Computed values

When NbVP in Pnma is calculated with r²SCAN, with independent particles, the film k at 193 nm is 2.14 and the refractive index n of the film at 193 nm is 2.32. We ran r²SCAN+D4, with independent particles on Bi<sub>2</sub>Se in P-3m1, #164 and found that its film k at 193 nm is 1.32 and its refractive index n of the film at 193 nm is 0.76. We ran r²SCAN+rVV10, with independent particles on Zr3AsTe3 in P21/m and found that its film k at 193 nm is 2.13, its refractive index n of the film at 193 nm is 1.66 and its thickness for OD 3 at 193 nm is 51 nm. We ran r²SCAN, with independent particles on PdAg5 in Cmmm and found that its film k at 193 nm is 1.20, its refractive index n of the film at 193 nm is 1.17 and its thickness for OD 3 at 193 nm is 92 nm. We ran r²SCAN+U with the gap of HSE06, with independent particles on cupromolybdite (Cu<sub>3</sub>Mo<sub>2</sub>O<sub>9</sub>) and found that its film k at 193 nm is 1.01 and its refractive index n of the film at 193 nm is 2.41. We ran r²SCAN with the gap of HSE06, with independent particles on RbMg<sub>4</sub>Bi<sub>3</sub> in P4/mmm, #123 and found that its film k at 193 nm is 1.92 and its refractive index n of the film at 193 nm is 0.73. When GeAs<sub>2</sub>S<sub>4</sub> in R-3m, #166 is calculated with r²SCAN with the gap of HSE06, with independent particles, the film k at 193 nm is 1.84 and the refractive index n of the film at 193 nm is 0.95. When Sc2BiSe in R-3m is calculated with r²SCAN+rVV10, with independent particles, the film k at 193 nm is 1.73 and the refractive index n of the film at 193 nm is 1.61. We ran r²SCAN, with independent particles on TbSnTe in P4/nmm and found that its film k at 193 nm is 2.27 and its refractive index n of the film at 193 nm is 1.34. We ran r²SCAN, with independent particles on Ba<sub>2</sub>Hg<sub>3</sub>Tl<sub>3</sub> in R3m, #160 and found that its film k at 193 nm is 1.05, its refractive index n of the film at 193 nm is 0.81 and its thickness for OD 3 at 193 nm is 107 nm. We ran r²SCAN+U with the gap of HSE06, with independent particles on Cu<sub>3</sub>Ti<sub>4</sub>O<sub>12</sub> in Immm, #71 and found that its film k at 193 nm is 1.13 and its refractive index n of the film at 193 nm is 1.45. We ran r²SCAN, with independent particles on MoFeB in Pnma, #62 and found that its film k at 193 nm is 2.49, its refractive index n of the film at 193 nm is 1.69 and its thickness for OD 3 at 193 nm is 43 nm.